DFT results

[PBE+D3(BJ)] NbWSe2Te2 [P3m1], -2% biaxial strain in the (0001) plane: volume per atom = 21.8 Å3/atom
[PBEsol] Ti2ScAuO6 [Pmm2]: E_form = -2.50 eV/atom